Calculated properties

A neutral Pt-on-Mg antisite (next to 7 Pt and 1 Rh) in Mg3RhPt2 (P-3m1) (48-atom cell) was studied in r2SCAN+SOC, where its density of states within about 0.4 eV of the Fermi level equals 0.283 states/eV per atom. Within DFT (PBEsol), a Cl-on-O substitution in SnLa3O (R-3m, #166) (1 out of 7) is found to have a density of states within about 0.4 eV of the Fermi level of 0.922 states/eV per atom. Within HSE06 hybrid DFT, a neutral Hg vacancy in BiHgBaNa (F-43m, #216) (32-atom host supercell, chemical potentials taken from the elemental phases) (remark: doubtful: it includes the strain energy of another functional's geometry) is found to have a formation energy of 0.3 eV. The (100) face of TlNa2PO4 (I-42m, #121) (film thickness 14.1 Å) was studied in MACE-MPA-0 (machine-learned potential), where its surface energy equals 0.5 J/m2. The (110) surface of CuMoO4 (Cmcm) (9.6 Å film) was studied in r2SCAN meta-GGA (remark: doubtful: the cells may be in different spin or electronic states, so their differences needn't come from the stated change), where its electron affinity equals 5.1 eV. Within HSE06 hybrid DFT, neutral antisite Cl on the Os sublattice in TlOsCl6 (R-3m, #166) (32-atom host supercell, chemical potentials taken from the elemental phases) (remark: doubtful: it includes the strain energy of another functional's geometry) is found to have a formation energy of 7.4 eV. PbS (lead sulfide) (P63/mmc, #194) was studied in DFT-LDA, where its shear modulus (Hill average) equals 27.56 GPa, its Young's modulus (Hill average) equals 72.09 GPa, its elastic constant C11 equals 79.35 GPa, its elastic constant C12 equals 45.02 GPa, its elastic constant C13 equals 51.58 GPa and its elastic constant C33 equals 122.3 GPa. In the lab, PbS (cubic, Fm-3m) shows a Young's modulus of 84 GPa (293 K, polycrystal average from single-crystal data). In the lab, PbS (galena, Fm-3m) shows a shear modulus of 31.9 GPa (single crystal, 298 K). MoTaN (Cm, #8) was studied in r2SCAN+D3(BJ), where its formation energy equals -0.6 eV/atom. The (010) face of NaGaO2 (sodium gallate) (Pna21, #33) (film thickness 10.8 Å) was studied in HSE03, where its calculated band gap equals 3.8 eV. The (10-10) face of SnInPd4Ca2 (P-3m1, #164) (film thickness 7.9 Å) was studied in r2SCAN+SOC (remark: doubtful), where its density of states within about 0.2 eV of the Fermi level equals 0.468 states/eV per atom. A Ga-on-Al substitution (next to 6 Ag, 7 Al and 1 Y) in Al7Ag5Y (C2, #5) (1 out of 14) was studied in DFT (PBEsol), where its substitution energy equals 0.0 eV. The (100) surface of HgTlCl (P4/nmm) (8.7 Å film) was studied in r2SCAN meta-GGA, where its electron affinity equals 3.5 eV. Within BLYP, AlZn2BaGe (I4mm, #107) is found to have a calculated band gap of 0.0 eV. Within r2SCAN meta-GGA, Cu2Pd8Fe (C2/m, #12) is found to have a calculated band gap of 0.0 eV. Within r2SCAN+rVV10, Ge substituting for Te in PtTe (R-3m) (1 in 14) is found to have a density of states within about 0.4 eV of the Fermi level of 0.424 states/eV per atom. Within r2SCAN+rVV10, a neutral In-on-Cr antisite in CrIn2Se4 (Imma) (28-atom cell) is found to have a density of states within about 0.4 eV of the Fermi level of 0.312 states/eV per atom, a spin polarisation near the Fermi level of 29.98 %, a net spin moment of the cell of 11.41 μB and a largest spin moment on one atom of 3.602 μB.